We ran DFT-PBEsol on AgSn4 (Ccce) and found that its calculated band-gap energy is 0.0 eV. We ran HISS+SOC on Fr2VOF5 (I4mm, no. 107) and found that its calculated band-gap energy is 5.6 eV. We ran DFT-HSE06 on Sc4C3 (I-43d) and found that its calculated band-gap energy is 1.0 eV. We ran DFT-HSE06 on the LaYBi(100) surface (I4/mmm, no. 139) (8.9 Å thick film) and found that its calculated band-gap energy is 0.0 eV. We ran BLYP on In2AlPSb2 (Pm, no. 6) and found that its calculated band-gap energy is 0.0 eV. We ran DFT-HSE06 on the (10-11) surface of La4Ga2Al (R-3m) (4.4 Å film) and found that its calculated band-gap energy is 0.0 eV. When the Cd3O2S(010) surface (Cc, no. 9) (5.7 Å thick film) is calculated with AM05, the calculated band-gap energy is 1.3 eV. When Rb2SrZn2S4 (C2/m, no. 12) is calculated with DFT-HSE06, the calculated band-gap energy is 3.3 eV. We ran HSEsol+SOC on the CaLaPdAu(110) surface (F-43m, no. 216) (5.1 Å thick film) and found that its calculated band-gap energy is 0.0 eV. We ran DFT-HSE06 on Sr4ZnIn (P4/mmm, no. 123) and found that its calculated band-gap energy is 0.0 eV. When Mg6AgAl (Fmmm, no. 69) is calculated with DFT-PBEsol, the calculated band-gap energy is 0.0 eV. When the PbCd2SeTe2(010) surface (Cm, no. 8) (4.5 Å thick film) is calculated with DFT-HSE06, the calculated band-gap energy is 2.6 eV.